DFT results

With DFT-r2SCAN, we obtain for Sc3HfZrCN4 in R3m (anion: N) a hydrolysis energy (forming NH3) of -1.90 eV per H₂O.

With DFT-r2SCAN, we obtain for tetragonal Cd5Ge2N10Sn3 in I-4, tetragonal (anion: N) a hydrolysis energy (forming NH3) of -0.59 eV per H₂O.